## (2×1)-reconstructed Si(100) surface with each dimer atom capped by one H, S atom (in ClOS; bonded to O and Cl) of reacted SOCl2 (split into ClOS (on Si) and Cl (on Si)), coverage 0.85 per nm²
r²SCAN on r²SCAN+rVV10 geometries results
remark: other products may be lower; less sure, as electrons probably drifted into a level that the hole pulls down
Bader charge on S in the core-hole state, including the charge of the hole: 0.71 e
Bader electrons gained by the adsorbate upon core-hole creation (overestimates the charge transfer): 0.37

## amorphous HfO2 with 6.7 OH per nm², S atom (bonded to H and C, and to Hf of the surface) of intact adsorbed BuSH, coverage 0.84 per nm²
r²SCAN on r²SCAN+rVV10 geometries results
remark: one small patch, and a learned potential made the glass
net Bader charge of the sulfur atom in the ground state: -0.09 e
Bader charge on S in the core-hole state, including the charge of the hole: -0.09 e
Bader electrons gained by the adsorbate upon core-hole creation (overestimates the charge transfer): 0.17

## bare W(110) surface, S atom (in C6H13S; bonded to C, and to 3 W of the surface) of reacted HexSH (split into C6H13S (on W) and H (on W)), coverage 0.88 per nm²
r²SCAN on r²SCAN+rVV10 geometries results
remark: other products may be lower
net Bader charge of the sulfur atom in the ground state: -0.71 e
Bader charge on S in the core-hole state, including the charge of the hole: -0.60 e
Bader electrons gained by the adsorbate upon core-hole creation (overestimates the charge transfer): 0.80

## Si$_{0.5}$Ge$_{0.5}$(100)-(2×1):H with one H per dimer atom, S atom (in ClOS; bonded to O and Cl) of reacted SOCl2 (split into ClOS (on Si) and Cl (on Ge)), coverage 0.82 per nm²
r²SCAN on r²SCAN+rVV10 geometries results
remark: one random arrangement of the alloy; other products may be lower
net Bader charge of the sulfur atom in the ground state: 0.82 e

## Cu (Fm-3m), S on Cu's site, 108-site supercell
DFT (r2SCAN) results
net Bader charge of sulfur: -0.75 e
minimum S-Cu distance: 2.53 Å
coordination number of S: 12
defect relaxation volume: 4.1 Å^3
hydrostatic component of the elastic dipole, Tr(P)/3: 4.2 eV

## bare α-Al2O3(0001), S atom (in SH; bonded to H, and to Al of the surface) of reacted H2S (split into SH (on Al) and H (on O)), coverage 0.73 per nm²
r²SCAN on r²SCAN+rVV10 geometries results
remark: other products may be lower
net Bader charge of the sulfur atom in the ground state: -0.72 e
Bader charge on S in the core-hole state, including the charge of the hole: -0.35 e
Bader electrons gained by the adsorbate upon core-hole creation (overestimates the charge transfer): 0.15

## Mo (Im$\bar{3}$m), S$_{\mathrm{i}}$ diffusion, at the highest saddle for diffusion in three dimensions, S next to 6 Mo
DFT (r2SCAN) results
net Bader charge of sulfur: -1.12 e
S Bader volume: 13.4 Å^3

## molybdenite (MoS$_{2}$) (P6$_{3}$/mmc), interstitial H atom, 2H polytype, at the measured lattice, charge -1, atom: S with 1 H at 1.44 Å and 3 Mo at 2.43 to 2.74 Å, 1.4 Å from the defect
DFT (r2SCAN) results
net Bader charge on S in the ground state: -0.43 e
Bader charge difference Δq of S (defective minus pristine crystal): 0.19 e

## low quartz (SiO$_{2}$), S atom occupying an O lattice site paired with an interstitial H atom, charge -1, atom: S with 2 Si at 2.02 to 2.40 Å, part of the defect
DFT (r2SCAN) results
net Bader charge on S in the ground state: -1.36 e

## GaN (P6$_{3}$mc), substitutional S on the N site at the (10$\bar{1}$0) IDB*, charge +1
DFT (r2SCAN) results
net atomic charge of S from Bader analysis, site nearest the fault plane: -1.08 e
distance between sulfur and its closest atom, for S on the site nearest the fault plane: 2.225 Å
Bader charge on S in the bulk-like region far from the fault: -1.06 e
d$_{NN}$(S) far from the fault: 2.246 Å

## wurtzite ZnO (P6$_{3}$mc), S atom occupying an O lattice site paired with an interstitial H atom, charge +1, atom: S with 4 Zn at 2.22 to 2.31 Å, part of the defect
DFT (r2SCAN) results
net Bader charge on S in the ground state: -0.98 e

## BN (F$\bar{4}$3m), S_N at the (111) CTB, a rotation twin, charge +1
DFT (r2SCAN) results
net atomic charge of S from Bader analysis, site nearest the fault plane: -1.46 e
distance between sulfur and its closest atom, for S on the site nearest the fault plane: 1.786 Å
Bader charge on S in the bulk-like region far from the fault: -1.47 e
d$_{NN}$(S) far from the fault: 1.784 Å

## pristine NiSi(010) in the Pnma setting with b as the smallest lattice parameter, S atom (in C2H5S; bonded to C, and to 2 Si of the surface) of reacted EtSH (split into C2H5S (on Si) and H (on Si)), coverage 0.89 per nm²
r²SCAN on r²SCAN+rVV10 geometries results
remark: the thin slab distorts; the surface is metastable, as it has a lower form; other products may be lower
net Bader charge of the sulfur atom in the ground state: -0.73 e
Bader charge on S in the core-hole state, including the charge of the hole: -0.52 e
Bader electrons gained by the adsorbate upon core-hole creation (overestimates the charge transfer): 0.57

## Ir (Fm$\bar{3}$m), S at a vacancy trap site, S next to 8 Ir
DFT (r2SCAN) results
net Bader charge of sulfur: -0.17 e
S Bader volume: 12.5 Å^3

## Ge-I, N substitutional paired with a S substitutional, at the measured lattice, charge +1, atom: S with 3 Ge at 2.40 Å, part of the defect
DFT (r2SCAN) results
net Bader charge on S in the ground state: -0.74 e

## tungstenite (WS$_{2}$) (P6$_{3}$/mmc), Ti atom occupying a W lattice site, 2H polytype, at the measured lattice, charge -2
DFT (r2SCAN) results
mean Bader charge on 6 S atoms at 2.4 Å from the defect centre: -0.78 e
mean Bader charge on 6 W atoms at 3.2 Å from the defect centre: 1.32 e
mean Bader charge on 3 S atoms at 4.0 Å from the defect centre: -0.71 e

## clean RuAl(110), S atom (bonded to H and C, and to 2 Ru of the surface) of intact adsorbed BuSH, coverage 1.00 per nm²
r²SCAN on r²SCAN+rVV10 geometries results
remark: at best metastable, as a reacted form is lower
net Bader charge of the sulfur atom in the ground state: -0.09 e
Bader charge on S in the core-hole state, including the charge of the hole: -0.30 e
Bader electrons gained by the adsorbate upon core-hole creation (overestimates the charge transfer): 0.83

## gaseous benzenethiol (PhSH), S atom (bonded to H and C), isolated molecule
r²SCAN on r²SCAN+rVV10 geometries results
net Bader charge of the sulfur atom in the ground state: 0.11 e
Bader charge on S in the core-hole state, including the charge of the hole: 0.03 e

## bare Ru(0001), S atom (bonded to 4 F, and to 2 Ru of the surface) of intact adsorbed SF4, coverage 0.99 per nm²
r²SCAN on r²SCAN+rVV10 geometries results
remark: at best metastable, as a reacted form is lower
net Bader charge of the sulfur atom in the ground state: 1.70 e
Bader charge on S in the core-hole state, including the charge of the hole: 1.14 e
Bader electrons gained by the adsorbate upon core-hole creation (overestimates the charge transfer): 1.05

## GaP (F$\bar{4}$3m), S substituting for P at the (110) antiphase boundary, after sliding sideways from the ideal structure, charge +1
r²SCAN (VASP) results
net atomic charge of S from Bader analysis, site nearest the fault plane: -0.8 e
closest sulfur–phosphorus contact at the position nearest the plane of the fault: 2.198 Å
off-center displacement of S at the site closest to the fault plane: 0.03 Å
Bader charge on S in the bulk-like region far from the fault: -0.9 e
shortest S–Ga bond length far from the fault: 2.456 Å
S off-site displacement (far from the fault plane): 0.00 Å

## Rh (Fm-3m), interstitial S, most stable site, S next to 6 Rh
DFT (r2SCAN) results
net Bader charge of sulfur: -0.21 e
S Bader volume: 10.0 Å^3

## IrAl (Pm-3m), S trapped at a vacancy of Al, S next to 6 Ir and 2 Al
DFT (r2SCAN) results
remark: the real crystal is probably full of vacancies, unlike this ideal one
net Bader charge of sulfur: -0.50 e
S Bader volume: 13.6 Å^3

## ZnTe (F$\bar{4}$3m), S_Te at the (111) CTB, a rotation twin, charge 0
DFT (r2SCAN) results
net atomic charge of S from Bader analysis, site nearest the fault plane: -0.96 e
distance between sulfur and its closest atom, for S on the site nearest the fault plane: 2.411 Å
Bader charge on S in the bulk-like region far from the fault: -0.96 e
d$_{NN}$(S) far from the fault: 2.41 Å
V$_{rel}$ (far from the fault): -20.4 Å^3

## C (Fd$\bar{3}$m), S_C at the (111) CTB, charge 0
DFT (r2SCAN) results
net atomic charge of S from Bader analysis, site nearest the fault plane: 0.57 e
distance between sulfur and its closest atom, for S on the site nearest the fault plane: 1.657 Å
Bader charge on S in the bulk-like region far from the fault: 0.65 e
d$_{NN}$(S) far from the fault: 1.721 Å
V$_{rel}$ (far from the fault): 8.5 Å^3

## amorphous Si3N4 with 4.3 NH2 and 4.3 NH per nm², S atom (in CH3O3S; bonded to 3 O and C) of reacted MeSO3H (split into CH3O3S (on Si) and H (on N)), coverage 0.86 per nm²
r²SCAN on r²SCAN+rVV10 geometries results
remark: one small patch, and a learned potential made the glass; the surface is metastable, as it has a lower form; other products may be lower
net Bader charge of the sulfur atom in the ground state: 3.20 e
Bader charge on S in the core-hole state, including the charge of the hole: 2.36 e
Bader electrons gained by the adsorbate upon core-hole creation (overestimates the charge transfer): 0.12

## Co (P6$_{3}$/mmc), cleavage fracture on a (0001) plane decorated with S_Co substitutional defects, 4.78 S per nm² or 1 per 4 primitive cells of the plane, neutral cell, cut between atomic planes 1.98 Å apart, with S in the crystal before cleaving
DFT-PBEsol results
net Bader charge of sulfur: -0.62 e
minimum S-Co distance: 2.2 Å
S magnetic moment: 0.02 μ_B
expansion perpendicular to the sheet: 0.05 Å

## bare a-InGaZnO$_{4}$, S atom (bonded to H and C, and to Ga of the surface) of intact adsorbed EtSH, coverage 0.86 per nm²
r²SCAN on r²SCAN+rVV10 geometries results
remark: one small patch, and a learned potential made the glass; at best metastable, as a reacted form is lower
net Bader charge of the sulfur atom in the ground state: 0.00 e
Bader charge on S in the core-hole state, including the charge of the hole: -0.08 e
Bader electrons gained by the adsorbate upon core-hole creation (overestimates the charge transfer): 0.23

## GaAs(100)-(2×2), ending in As-S pairs, surface S atom (bonded to As and 2 Ga; 0.4 Å below the surface's top heavy atom; one of 4 alike)
r²SCAN on r²SCAN+rVV10 geometries results
net Bader charge of the sulfur atom in the ground state: -0.76 e
Bader charge on S in the core-hole state, including the charge of the hole: -0.52 e

## InAs (F$\bar{4}$3m), S_As at the (111) intrinsic stacking fault, charge +1
r²SCAN (VASP) results
net atomic charge of S from Bader analysis, site nearest the fault plane: -0.9 e
closest sulfur–indium contact at the position nearest the plane of the fault: 2.689 Å
off-center displacement of S at the site closest to the fault plane: 0.00 Å
Bader charge on S in the bulk-like region far from the fault: -0.9 e
shortest S–In bond length far from the fault: 2.691 Å
S off-site displacement (far from the fault plane): 0.00 Å

## clean Si-Co-Si trilayer-terminated CoSi$_{2}$(111), S atom (in F3S; bonded to 3 F, and to Co of the surface) of reacted SF6 (split into F3S (on Co) and 3 × F (on Si)), coverage 0.91 per nm²
r²SCAN on r²SCAN+rVV10 geometries results
remark: other products may be lower
net Bader charge of the sulfur atom in the ground state: 2.04 e
Bader charge on S in the core-hole state, including the charge of the hole: 1.32 e
Bader electrons gained by the adsorbate upon core-hole creation (overestimates the charge transfer): 1.13

## WSi2 (I4/mmm), S on Si's site at the stacking fault on (110), with a shift of 1/4[1-11]
DFT (r2SCAN) results
net atomic charge of S from Bader analysis, site nearest the fault plane: -0.90 e
distance between sulfur and its closest atom, for S on the site nearest the fault plane: 2.507 Å
Bader charge on S in the bulk-like region far from the fault: -0.89 e
d$_{NN}$(S) far from the fault: 2.58 Å
V$_{rel}$ (far from the fault): 1.3 Å^3

## β-Ga$_{2}$O$_{3}$, S atom occupying an O lattice site, charge +2, on the O site with 3 Ga at 1.84 to 1.94 Å, atom: S with 1 O at 1.69 Å and 3 Ga at 2.25 to 2.68 Å, part of the defect
DFT (r2SCAN) results
net Bader charge on S in the ground state: -0.04 e